| compound | space group | case | functional | remark | result | observed |
|---|---|---|---|---|---|---|
| potassium fluoride KF | Fm-3m, #225 | (001)-oriented surface, 16.3 Å film | r²SCAN | - | calculated smallest direct gap 5.996 eV | bulk KF (rocksalt, Fm-3m): band gap = 10.7 eV |
| Al4TeSeS2 | P3m1, #156 | substitutional zinc on the aluminum site (Zn(Al)) (site 3 of 4), 1 in 16 | PBEsol+D3(BJ) | doubtful: the moment doesn't fit the electron count, so bands are partly filled on this k-mesh | net spin moment of the cell 0.556 μB; largest spin moment on one atom 0.076 μB | - |
| BiSeBr | Pnma, #62 | neutral hydrogen interstitial (H(i)), 24-atom cell | PBE+D3(BJ) | - | largest shift of a host atom 0.494 Å | - |
| ordered Ge0.25Si0.75 | R-3m, #166 | substitutional gallium on the germanium site (Ga(Ge)), 1 in 8 | LDA | doubtful: it includes the strain energy of another functional's geometry | substitution energy 0.49 eV | - |
| L10 PdPt | - | - | AM05 | doubtful: it includes the strain energy of another functional's geometry | energy of mixing from Pd and Pt in the Fm-3m structure -30.61 meV/atom | - |
| ordered In0.6Ga0.4As | Imm2, #44 | - | r²SCAN | - | calculated band gap 0.25 eV | - |
| zinc-blende GaP | - | - | GLLB-SC | - | hole mass (harmonic mean over directions) 0.240 m_e | hole mass = 0.67 m_e (sphalerite) |
| SnPbSe2 | P4/mmm | - | r²SCAN | doubtful: it includes the strain energy of another functional's geometry | energy of mixing from PbSe and SnSe in the Fm-3m structure 8.694 meV/atom | - |
| wurtzite CdTe(10-10) surface | - | 4.0 Å film | HSE06 | - | ionization potential 5.84 eV | CdTe (phase not stated): ionisation energy = 5.78 eV (p-type, quoted as hole affinity) |
| molybdenum iron cobalt phosphide MoFeCo2P2 | P-62m, #189 | neutral cobalt-on-iron antisite (Co(Fe)), 36-atom cell, from the pure elements | PBE | - | defect formation energy 0.10 eV | - |
| Zn2GaAl2InO8 | C2/m | - | PBE | - | energy of mixing from Zn2GaAl3O8 and Zn2GaIn3O8 in the R-3m structure 32.25 meV/atom | - |
| aluminum antimonide AlSb | F-43m, #216 | (110)-oriented surface, 8.8 Å film | PBEsol | - | ionization potential 4.92 eV | ionisation energy = 5.22 eV (single crystal, (110) face, 2e+17 carriers per cm³, 300 K, p-type, photoemission threshold) |
| GeSi2N4 | I-42d, #122 | neutral silicon vacancy (V(Si)), 28-atom cell, from the pure elements | PBE | - | defect formation energy 10.21 eV | - |
| δ′-NbN(10-10) surface | - | 7.7 Å film | PBE | - | density of states within about 0.2 eV of the Fermi level 0.465 states/eV per atom | - |
| ordered In0.5Ga0.5Te | P63mc, #186 | sheet, 2 layers | optB86b-vdW | doubtful | electron affinity 4.22 eV | - |
| ordered Ga0.8Al0.2P | I-4m2, #119 | - | MACE-MPA-0+D3(BJ) (machine-learned potential) | - | shear modulus (Hill average) 40.59 GPa; Young's modulus (Hill average) 105.4 GPa; elastic constant C11 149.8 GPa; elastic constant C12 41.86 GPa; elastic constant C13 69.13 GPa; elastic constant C33 123.4 GPa | - |